{"formula": "Mg3ScAlN4", "sg": "P2/m, No. 10", "xc": "DFT (r2SCAN)", "volume [Å³/atom]": 12}
{"formula": "ordered Ta1.5Nb1.5Ir11", "sg": "R3, No. 146", "xc": "DFT (r2SCAN)", "magnetic moment [μB/atom]": 0.0}